Within rev-vdW-DF2, AlB2-type niobium diboride is found to have a highest phonon frequency, without LO-TO splitting of 791 cm-1, a zero-point energy of 0.087 eV/atom and a vibrational entropy at 298 K per mole of formula units of 40.2 J/(mol K).
SiIN(CH3)2* → N(CH3)2* + SiI* on Si-terminated NbSi2(10-12) was studied in harmonic transition-state theory on optB88-vdW//rev-vdW-DF2 (remark: the same calculation in rev-vdW-DF2 missed its lab check on barriers), where its log10 of the forward rate constant in s⁻¹ (200 °C) equals 9.5, its log10 of the forward rate constant in s⁻¹ (300 °C) equals 10.2 and its log10 of the forward rate constant in s⁻¹ (400 °C) equals 10.7.
Within r2SCAN on HSE06 geometries, interstitial Ta in β-Si3N4 in P63/m (charge -2, spin 1/2, about C1 symmetry, nucleus: N with 3 Si at 1.70 to 1.82 Å, 3.25 Å from the atom with the most spin) (remark: a lower, rearranged state exists; in a test radical the isotropic part was over 25% off the all-electron value) is found to have an isotropic ¹⁴N hyperfine coupling a of 5.53 MHz and an axial ¹⁴N hyperfine coupling b (A∥ = a + 2b) of 0.97 MHz.
Within LAK on r2SCAN geometries, an O atom (bonded to 1 In, 1 Ga and 1 Zn; to 2 In, 1 Ga and 1 Zn without the defect; 3.06 Å from the defect) at an O vacancy (charge +2; the missing O was bonded to 2 In, 1 Ga and 1 Zn; nearest metals Zn at 2.0 Å, Ga at 2.4 Å, In at 2.4 Å, In at 2.4 Å and Zn at 3.2 Å) in amorphous In-Ga-Zn-O (In:Ga:Zn = 2:1:2) (remark: such values missed their lab check; a learned potential made the glass; includes a lasting rearrangement of the glass) is found to have a quadrupole coupling C_Q of ¹⁷O of 2.70 MHz.
Within r2SCAN on r2SCAN+rVV10 geometries, a Cl atom (bonded to In of the surface) of reacted Cl2 (split into Cl (on In) and Cl (on P)) on pristine InP(110) (coverage 0.68 per nm²) (remark: other products may be lower) is found to have a Bader charge of Cl (ground state) of -0.63 e, a Bader charge of Cl (with the core hole, counting its charge) of 0.06 e and an adsorbate's gain of Bader electrons with the core hole (which overstates the charge transfer) of 0.29.
Within PW6B95-D3(BJ)//ωB97X-D3(BJ), the gas-phase abstraction WF6 + SiH3 → WF5 + SiH3F (remark: the same calculation in ωB97M-V missed its lab check on transition metals' reaction enthalpies; strong spin-orbit coupling is left out) is found to have a reaction enthalpy at 298 K of -128.6 kJ/mol.
Within HSE06, a complex of an O self-interstitial and a Si atom occupying a Hf lattice site in m-hafnium dioxide (charge -1, spin 1/2, about C1 symmetry, nucleus: O with 3 Hf at 2.00 to 2.14 Å and 1 O at 2.26 Å, 3.64 Å from the atom with the most spin) (remark: this charge is never the stable one) is found to have a principal ¹⁷O hyperfine value (smallest in size) of -0.26 MHz, a principal ¹⁷O hyperfine value (middle in size) of -0.46 MHz, a principal ¹⁷O hyperfine value (largest in size) of -16.8 MHz and a core-polarization part of the isotropic ¹⁷O hyperfine coupling of 4.34 MHz.
trisilylamine adsorbed on fluorinated wurtzite ZnO(10-10), with 11.9 F per nm² (coverage 0.75 per nm², intact) was studied in r2SCAN+rVV10 (remark: the surface is metastable, as it has a lower form; a bond of the surface opens), where its deformation energy of the surface equals 0.56 eV, its deformation energy of the adsorbate equals 0.26 eV, its interaction energy of the deformed adsorbate and surface equals -1.79 eV and its nonlocal dispersion term of the adsorption energy equals -0.35 eV.